Calculated properties

DFT-HSE06 predicts that polar o-HfO₂ co-doped on the cation sublattice with Lu (6.25%) and Ta (6.25%) (stress-free, one quasi-random Hf28Lu2Ta2O64 cell) (remark: not checked against measurements) has a VRH bulk modulus of 215 GPa and an arithmetic mean of the Voigt and Reuss shear moduli of 116 GPa. r²SCAN+rVV10 predicts that Lu-doped tetragonal (P42/nmc) Hf₀.₅Zr₀.₅O₂ with Lu on 12.5% of cation sites and compensating vacancies on 3.12% of O sites (stress-free, one quasi-random Hf14Zr14Lu4O62 cell) (remark: not checked against measurements) has a VRH bulk modulus of 206 GPa and an arithmetic mean of the Voigt and Reuss shear moduli of 60 GPa. DFT-r2SCAN gives charge-compensated V-doped polar orthorhombic Hf₀.₅Zr₀.₅O₂ (Pca2_1) with V on 12.5% and vacancies on 3.12% of the cation sites (stress-free, one quasi-random Zr14Hf13V4O64 cell) (remark: not checked against measurements; the polar phase is strongly distorted; uncertain, as one strain is very soft) a VRH bulk modulus of 126 GPa and an arithmetic mean of the Voigt and Reuss shear moduli of 56 GPa. DFT-PBEsol gives polar orthorhombic (Pca21) HfO2 with Ca on 3.12% of the cation sites and Nb on 6.25% of the cation sites (stress-free, one quasi-random Hf29Nb2CaO64 cell) (remark: not checked against measurements) a VRH bulk modulus of 213 GPa and an arithmetic mean of the Voigt and Reuss shear moduli of 109 GPa. r²SCAN+rVV10 gives the polar Pca2₁ phase of HfO₂ with 6.25 cat.% Nb and N on 3.12% of anion sites (stress-free, one quasi-random Hf30Nb2O62N2 cell) (remark: not checked against measurements) a VRH bulk modulus of 225 GPa and an arithmetic mean of the Voigt and Reuss shear moduli of 120 GPa. DFT-r2SCAN predicts that polar o-Hf₀.₅Zr₀.₅O₂ co-doped on the cation sublattice with La (6.25%) and Ta (6.25%) (stress-free, one quasi-random Hf14Zr14La2Ta2O64 cell) (remark: not checked against measurements) has a VRH bulk modulus of 198 GPa and an arithmetic mean of the Voigt and Reuss shear moduli of 102 GPa. r²SCAN+rVV10 predicts that P21/c ZrO₂ with 12.5% of the cations replaced by Ge (stress-free, one quasi-random Zr28Ge4O64 cell) (remark: not checked against measurements; the monoclinic phase is strongly distorted) has a VRH bulk modulus of 178 GPa and an arithmetic mean of the Voigt and Reuss shear moduli of 76 GPa. DFT-PBEsol gives polar orthorhombic (space group No. 29) ZrO₂ co-substituted with La (6.25% of cation sites) and Y (6.25% of cation sites) plus compensating O-site vacancies (3.12% of O sites) (stress-free, one quasi-random Zr28La2Y2O62 cell) (remark: not checked against measurements; the polar phase is strongly distorted) a VRH bulk modulus of 190 GPa and an arithmetic mean of the Voigt and Reuss shear moduli of 68 GPa.